Computed values

When polar orthorhombic (Pca21) Hf0.5Zr0.5O2 with Mg on 3.12% of the cation sites and compensating vacancies on 1.56% of the O sites ((111) film at -2% biaxial strain, one quasi-random Zr16Hf15MgO63 cell, uniform polarization reversal with the polar and spacer layers swapping roles) is calculated with PBEsol (remark: not checked against measurements), the ferroelectric switching barrier is 45.6 meV per formula unit, the E_reversed − E_initial (dopants fixed in place) is 26.2 meV per formula unit and the c-axis spontaneous polarization, half the polarization change on switching is 53.2 μC cm⁻².
We ran PBEsol on wurtzite Al0.67Sc0.33N with In on 12.5% of the cation sites (stress-free, one quasi-random Al26Sc16In6N48 cell, uniform polarization reversal through the layered hexagonal structure) (remark: not checked against measurements) and found that its ferroelectric switching barrier is 83.0 meV per formula unit, its E_reversed − E_initial (dopants fixed in place) is 6.0 meV per formula unit and its c-axis spontaneous polarization, half the polarization change on switching is 108.6 μC cm⁻².
When ZrO2:(Ga,F) in the polar Pca2₁ phase, 3.12% cation-site Ga and 1.56% anion-site F (cell relaxed to zero stress, single Zr31GaO63F SQS, all units switched together via the tetragonal structure) is calculated with r2SCAN+rVV10 (remark: not checked against measurements), the ferroelectric switching barrier is 36.1 meV per formula unit, the E_reversed − E_initial (dopants fixed in place) is 11.3 meV per formula unit and the c-axis spontaneous polarization, half the polarization change on switching is 49.8 μC cm⁻².
When wurtzite AlN with 12.5% Zn and 12.5% Ti on the cation sublattice (zero pressure, single Al36Zn6Ti6N48 SQS realization, uniform (no nucleation or domain walls) switching through the layered hexagonal structure) is calculated with PBEsol (remark: not checked against measurements), the ferroelectric switching barrier is 128.7 meV per formula unit, the E_reversed − E_initial (dopants fixed in place) is -4.0 meV per formula unit and the c-axis spontaneous polarization, half the polarization change on switching is 128.3 μC cm⁻².